Simulation summary

Ir (Fm-3m, No. 225), Cl-O pair (both atoms off-center substitutionals on Ir sites), 108-site supercell, 2.48 Å apart, on lattice sites 2.72 Å apart, sharing no host neighbours, Cl beside 3 Ir, O beside 3 Ir by r²SCAN → change in total relaxation volume on association of the two defects 0.3 Å³, max. displacement of a matrix atom 0.16 Å, Bader charge on Cl -0.29 e, minimum Cl-Ir distance 2.29 Å, distance of the chlorine atom from its nominal lattice position 0.79 Å, Bader charge on O -0.82 e
the aqueous cleavage of the Si-O bond of Si(OSiH3)3-OSiH3 (a cluster model of SiO2) by HF2⁻ with NH4⁺, 3 further explicit waters, etchant at 1 mol/L, its parts already together, associative path by ωB97M-V/SMD//B3LYP-D4 (remark: this method missed its lab check) → complexation free energy at 25 °C (reactant complex minus separated reactants) 35.6 kJ/mol, free energy of the Si–F bond-forming transition state TS1 relative to the isolated reactants at 25 °C 55.4 kJ/mol, Gibbs energy of the addition intermediate at 25 °C measured from the isolated reactants 40.3 kJ/mol, Gibbs energy change from the separated reactants to transition state 2 (Si–O bond scission accompanied by 2 hydrogen transfers) at 25 °C 60.5 kJ/mol, ΔG_PC relative to isolated reactants (T = 25 °C) 14.3 kJ/mol
amorphous ternary oxide containing indium and gallium in a mole ratio of 1 to 2, In atom (with a share of the trapped electrons; neighbours O at 2.17, 2.29, 2.31 and 2.34 Å; nearest metal Ga at 2.60 Å; 3.25 Å from the defect) at interstitial H (charge -1; as a hydroxyl; nearest metals Ga at 2.4 Å, Ga at 2.5 Å, Ga at 2.6 Å, Ga at 2.6 Å and In at 2.8 Å) by LAK on r2SCAN geometries (remark: such values missed their lab check, which had only other elements; a learned potential made the glass; metals trap two of the electrons, and in HSE06 such forms are almost never as stable as charge +1; includes a lasting rearrangement of the glass) → indium-115 quadrupolar coupling C_Q -330 MHz, electric field gradient asymmetry parameter 0.80
bare β-Si3N4(0001), reaction Ti(NMe2)4 → Ti(NMe2)3* + NMe2* (dissociative adsorption), 1.50 nm² cell by r2SCAN+rVV10 (remark: this method missed its lab check on barriers; a lower path may exist; other bonds change too) → reverse activation energy 1.91 eV